First-principles data

DFT (r2SCAN) run on As vacancy near the interface of Al₂O₃ on As-terminated GaAs(001), interface 1 (Al₂O₃ on the upper As-terminated GaAs(001) face), 0.7 Å into the GaAs (remark: one site in one model; one charge is only metastable; the defect moves or rebonds away from this site; includes a wider rearrangement of the stack; the same calculation in HSE06 missed its lab check) finished: E(+1/0) − E_V, with E_V of GaAs = -0.22 eV
HISS run on V_O defect in the interface region of HfO₂ on GaAs(110), 5.4 Å into the amorphous HfO₂ from interface 1, the upper (110) face of GaAs against HfO₂, at a site bonded to 3 hafnium atoms (remark: one site in one model; not converged with the cell's size; a lower structure may be missing; the same calculation in HSE06 missed its lab check) finished: E(+2/0) − E_V, with E_V of GaAs = 1.25 eV